First-principles data

According to r2SCAN meta-GGA, a Zn atom (neighbours O at 1.94, 1.97, 1.99 and 2.04 Å; nearest metal Ga at 2.80 Å; 5.52 Å from the defect) at an O vacancy holding one H (charge 0; as H on metal; the missing O was bonded to 1 In, 1 Ga and 2 Zn; nearest metals Ga at 1.9 Å, Zn at 2.4 Å, Zn at 2.5 Å, In at 2.9 Å and Ga at 3.4 Å) in a-InGaZnO4 cooled at a rate of 270 × 10¹² K/s (remark: not checked against measurements; a learned potential made the glass; the isotropic part lacks core polarization; this form is never the stable one in HSE06) has a ⁶⁷Zn isotropic hf coupling of -5.7 MHz, a smallest-magnitude principal component of the zinc-67 hyperfine interaction of -1.4 MHz, a principal value of A(⁶⁷Zn) with the second-largest magnitude of -7.4 MHz and a ⁶⁷Zn hyperfine principal value (largest in magnitude) of -8.2 MHz.